Simulation summary

When the first intermediate on the reaction profile for Al-P bond breaking in water with HCl as the etchant (AlP represented by the Al(OH)2(H2O)-PH2 cluster) (3 further explicit waters, etchant at 1 mol/L, its parts already together, a path on which the metal first binds the new group; at this point: with the bond whole and a new group other than water on the metal) is calculated with ωB97M-V/SMD//B3LYP-D4, the bond order (Wiberg) of the Al–P linkage to the departing fragment is 0.83, the q_IAO(central Al) is 1.19 e, the IAO partial charge of the leaving phosphorus atom is -0.33 e and the Al-Cl Wiberg bond order (new bond) is 0.76.